Q: What does HISS give for an O-containing As vacancy near the interface of Al$_2$O$_3$ on an Ga-terminated GaAs(001) surface (1.7 Å beneath interface 1 in GaAs, upper cation-terminated (001) GaAs–Al$_2$O$_3$ interface) (remark: one site in one model; the same calculation in HSE06 missed its lab check)?
A: The +1/-1 CTL relative to the GaAs VBM is 1.31 eV.